Calculated properties

rev-vdW-DF2 gives the reaction Pt(CH2)(CH3)2(Cp)* → Pt(CH3)2(Cp)* + CH2* on Si-terminated PtSi(011) (axes b < a < c) a Pt-C distance in the transition state (breaking bond) of 3.47 Å, a magnitude of the transition state's imaginary frequency (rigid slab) of 124 cm-1, a net Bader charge on the adsorbate in the transition state of -1.92 e and a zero-point correction to the forward barrier of -0.07 eV.